Simulation summary

Within DFT (r2SCAN), PtInTeO6 (P42nm) is found to have an ε2 at 0.5 eV excluding the intraband (Drude) term of 23, an ε2 at 0.75 eV excluding the intraband (Drude) term of 3.4, an ε2 at 1 eV excluding the intraband (Drude) term of 7.3, an ε2 at 1.25 eV excluding the intraband (Drude) term of 6.5, an ε2 at 1.5 eV excluding the intraband (Drude) term of 2.7 and an ε2 at 2 eV excluding the intraband (Drude) term of 2.6.

Within DFT (r2SCAN), MgZr2Pd9 (P4/mmm, No. 123) is found to have an ε2 at 3 eV excluding the intraband (Drude) term of 16 and an ε2 at 5 eV excluding the intraband (Drude) term of 7.9.

ScPd9Ag2 (P4/mmm, No. 123) was studied in DFT (r2SCAN), where its ε2 at 0.5 eV excluding the intraband (Drude) term equals 112, its ε2 at 0.75 eV excluding the intraband (Drude) term equals 63, its ε2 at 1 eV excluding the intraband (Drude) term equals 35, its ε2 at 1.25 eV excluding the intraband (Drude) term equals 30, its ε2 at 1.5 eV excluding the intraband (Drude) term equals 27 and its ε2 at 2 eV excluding the intraband (Drude) term equals 17.

Within r²SCAN+rVV10, Y2SnTe (R-3m, No. 166) is found to have an ε2 at 3 eV excluding the intraband (Drude) term of 9.3 and an ε2 at 5 eV excluding the intraband (Drude) term of 8.2.

Hg2PaF6 (P-31m) was studied in DFT (r2SCAN), where its ε2 at 0.5 eV excluding the intraband (Drude) term equals 0.00, its ε2 at 0.75 eV excluding the intraband (Drude) term equals 0.00, its ε2 at 1 eV excluding the intraband (Drude) term equals 0.00, its ε2 at 1.25 eV excluding the intraband (Drude) term equals 0.00, its ε2 at 1.5 eV excluding the intraband (Drude) term equals 0.00 and its ε2 at 2 eV excluding the intraband (Drude) term equals 0.09.

Sr2PdAgN (P4/mmm, No. 123) was studied in DFT (r2SCAN), where its ε2 at 3 eV excluding the intraband (Drude) term equals 8.2 and its ε2 at 5 eV excluding the intraband (Drude) term equals 2.5.

La5ZnAl4 (P4/mmm) was studied in DFT (r2SCAN), where its ε2 at 3 eV excluding the intraband (Drude) term equals 10 and its ε2 at 5 eV excluding the intraband (Drude) term equals 4.5.

Within DFT (r2SCAN), Zr2Ni2Ga (P4/mbm, No. 127) is found to have an ε2 at 3 eV excluding the intraband (Drude) term of 19 and an ε2 at 5 eV excluding the intraband (Drude) term of 10.